Simulation summary

crystal; space group; case; method; remark; electron effective mass m* [m0]
Y3Ta2N5O2; I4/mmm, tetragonal; under 15 GPa; r²SCAN; -; 0.15
Te2I; C2/m, monoclinic; -; TASK; -; 0.30
KSbI4; C2/m, monoclinic; -; r2SCAN+D3(BJ); doubtful; 0.68
C4H6N4O3Se2; P-1; on the lattice of C4H6N4O3S2; HSEsol; -; 2.04